Computed values

Crystal, Space group, Case, Method, Remark, Result
amorphous oxide with a metal composition of In:Ga:Zn = 2:1:2, -, metal atom (of those within 4 Å) whose 1s level changes most at an O vacancy (charge +2), LAK on r²SCAN geometries, "such values missed their lab check, which had only other elements; a learned potential made the glass; some sites include a lasting rearrangement of the glass", "absolute value of C_Q(¹¹⁵In), averaged over the 3 sites with 6-fold oxygen coordination 226 MHz"
TiSi2, Fddd, "free-standing 1.07 nm thick (001) film, with a the shortest axis and c the longest, 5 atomic layers, with 5.1 Cl atoms/nm² adsorbed in an ordered layer on the top face, 300 K, current along [1-10]", RPBE on rescaled r²SCAN geometries, not checked against measurements, width-normalized ballistic conductance 4.53 G₀/nm; G_ballistic/A 0.326 ×10¹⁵ S/m²; ballistic conductance per area normalized to the bulk value 0.532; σ/σ_bulk (same constant τ) 0.347
"O-precovered Ru(0001) (0.25 ML, hcp sites, 2×2)", -, "W atom (in Cl4W; bonded to 4 Cl, and to O and 2 Ru of the surface) of reacted WCl6 (split into Cl4W (on O and Ru) and 2 × Cl (on Ru)), 0.99 nm⁻² coverage", PBEsol ΔSCF on r²SCAN+rVV10 geometries, not checked against measurements; other products may be lower; less sure for a transition metal in a compound, E_B(W 4f7/2) + Φ(adsorbate-free surface) − E_B(W 4f7/2 of W bonded to 6 Cl in gas-phase WCl6) -4.60 eV
Zn_Hf near the a-HfO2/a-InGaZnO4 interface, -, "2.6 Å deep in the a-HfO2 layer measured from interface 2, bonded to 6 O", HSE, one site in one model; includes a wider rearrangement of the stack; involves a charge at which the stack's own anions bond to each other; not converged with the cell's size; this method missed its lab check, Fermi level above the amorphous InGaZnO4 VBM at which charge states +1 and -2 have equal formation energy 1.75 eV; CTL (+1/-2) depth below the a-InGaZnO4 CBM 0.87 eV; Fermi level above the amorphous HfO2 VBM at which charge states +1 and -2 have equal formation energy 1.29 eV; CTL (+1/-2) depth below the a-HfO2 CBM 4.26 eV
InP, -, "N_P–H_i center, charge +1, atom: N with 1 H at 1.03 Å and 3 In at 2.25 Å, part of the defect", r²SCAN ΔSCF, such values missed their lab check; one k-point can split like atoms by about 0.3 eV, "N 1s BE shift referenced to the nitrogen-on-phosphorus defect with charge 0 0.93 eV; N 1s BE shift due to initial-state effects, relative to the N-on-P defect at q = 0 0.31 eV; core-hole screening contribution to the N 1s binding-energy shift with respect to substitutional N_P with charge 0 0.62 eV"
clean GaN(10-10) surface, -, "Cl atom (in Cl4Si2; bonded to Si, and to Ga of the surface; one of 2 alike) of reacted Si2Cl6 (split into Cl4Si2 (on Ga and N) and 2 × Cl (on Ga)), 1.01 nm⁻² coverage", PBEsol ΔSCF on r²SCAN+rVV10 geometries, not checked against measurements; other products may be lower, "E_B(Cl 2p3/2) − E_B(Cl 2p3/2, Cl bonded to Si in Si2Cl6 gas) -1.16 eV"
amorphous Ga-Zn-O with Ga:Zn = 1:2, -, "Ga atom (bonded to 4 O; 2.30 Å from the defect) at interstitial H (charge -1; as a hydroxyl; nearest metals Ga at 2.3 Å, Zn at 2.4 Å, Ga at 2.6 Å, Ga at 2.7 Å and Zn at 2.8 Å)", LAK on r²SCAN geometries, "such values missed their lab check; a learned potential made the glass; it may ionize in a larger cell; metals trap two of the electrons, and in HSE06 such forms are almost never as stable as charge +1", NQCC C_Q for Ga-71 10.3 MHz
HCOOH* dissociation to HCO* + OH* on Mo(321) with 1.8 acac/nm² preadsorbed, -, "1.67 nm² cell, acac: acetylacetonate", r²SCAN+rVV10//rev-vdW-DF2, the same calculation in rev-vdW-DF2 missed its lab check on clean surfaces' barriers; the layer has a lower arrangement that the search missed, activation energy (E_a) relative to the adsorbed reactant state 0.31 eV; activation barrier for the back reaction starting from separately adsorbed products 2.29 eV
cubic InAs, F-43m, under [110] uniaxial compressive stress, r²SCAN, not checked against measurements; approximate; only a few wavevectors were tested, critical true stress σ_c (elastic instability occurs first) 12.6 GPa; compressive ε_eng at instability onset 12.8 %
the aqueous cleavage of the Si-Si bond of Si(OH)3-Si(SiH3)(GeH3)2 (a cluster model of SiGe) by HF, -, "3 further explicit waters, etchant at 1 mol/L, associative path", ωB97M-V/SMD//B3LYP-D4, this method missed its lab check, "activation free energy at 25 °C (largest rise from the reactants or any earlier minimum) 54.5 kJ mol⁻¹; log₁₀(k_TST/s⁻¹) per bond (25 °C, [etchant] = 1 M) 3.3; log_10 of the second-order transition-state theory rate constant per bond in M⁻¹ s⁻¹ (25 °C, dilute limit) 3.3"
dissociation of adsorbed Rh(hfac)(CO)2 into adsorbed Rh(hfac)(CO) and adsorbed CO on Rh(111) carrying 10.2 preadsorbed Si atoms per nm², -, "1.57 nm² cell, hfac: hexafluoroacetylacetonate", r²SCAN+rVV10//rev-vdW-DF2, "the same calculation in rev-vdW-DF2 missed its lab check on clean surfaces' barriers; the surface itself rearranges; the barrier may be too high, as the path starts above the reactants' lowest state; the slab's lower magnetic state isn't used", activation energy (E_a) relative to the adsorbed reactant state 1.42 eV
HfH2(CH3O)2 + BH3 → HfH3(CH3O) + BH2OCH3 (gas-phase ligand exchange), -, -, CCSD(T)//ωB97X-D3(BJ), not checked against measurements, 298 K reaction enthalpy 57.7 kJ mol⁻¹